Computed values

compound	symmetry	case	theory	remark	result
RbLiMoO4 (rubidium lithium molybdenum oxide)	No. 9	substitutional Zn impurity at the Li site, substitution level 1/4	DFT-r2SCAN	-	net spin magnetization integrated over the cell 1 μ_B; maximum spin magnetic moment on a single atom 0.431 μ_B
L12 CrPt3	Pm-3m	Ag substituting for Cr, 1 in 8	BLYP	doubtful	net spin magnetization integrated over the cell 18.23 μ_B
Ba2LaRuO6 (barium lanthanum ruthenium oxide)	No. 2	substitutional Ir impurity at the Ru site, substitution level 1/4	r2SCAN+rVV10	not the ground state	net spin magnetization integrated over the cell 11 μ_B; maximum spin magnetic moment on a single atom 1.811 μ_B
BaAu2SnS4 (barium gold tin sulfide)	No. 23	substitutional Cl impurity at the S site, substitution level 1/16	DFT-PBEsol	-	net spin magnetization integrated over the cell 0.992 μ_B; maximum spin magnetic moment on a single atom 0.160 μ_B
KLaGeSe4	P21	neutral Ge-on-Se antisite (site 1 of 4), 28-atom cell	DFT-r2SCAN	-	net spin magnetization integrated over the cell 2 μ_B; maximum spin magnetic moment on a single atom 0.564 μ_B
NaBiHf2O6	R3	neutral H interstitial, 40-atom cell	r2SCAN+rVV10	-	net spin magnetization integrated over the cell 1 μ_B; maximum spin magnetic moment on a single atom 0.206 μ_B
ordered Ta0.75Nb0.25Co3	No. 187	neutral Co antisite on the Ta site (site 2 of 2), 48-atom supercell	DFT-r2SCAN	doubtful	net spin magnetization integrated over the cell 28.03 μ_B
Ta-Mn-Pt compound TaMnPt2	No. 123	substitutional Hf impurity at the Ta site, substitution level 1/8	r2SCAN+rVV10	-	net spin magnetization integrated over the cell 16.73 μ_B; maximum spin magnetic moment on a single atom 3.150 μ_B
ordered HfS0.75Se1.25	No. 6	substitutional Bi impurity at the Se site (site 2 of 5), substitution level 1/10	r2SCAN+D3(BJ)	doubtful	net spin magnetization integrated over the cell 0.112 μ_B; maximum spin magnetic moment on a single atom 0.035 μ_B
Co2Ni2InSb (cobalt nickel indium antimonide)	No. 187	neutral missing In atom, 36-atom supercell	DFT-PBEsol	not the ground state; doubtful	net spin magnetization integrated over the cell 15.04 μ_B
CuSiO3	No. 51	substitutional Li impurity at the Si site, x_Li = 25%	rVV10	not the ground state	net spin magnetization integrated over the cell 3.064 μ_B; maximum spin magnetic moment on a single atom 0.471 μ_B
MgMnO2	P21/m	neutral Mn-on-Mg antisite (site 2 of 2), 32-atom cell	r2SCAN+rVV10	-	net spin magnetization integrated over the cell 5 μ_B; maximum spin magnetic moment on a single atom 4.469 μ_B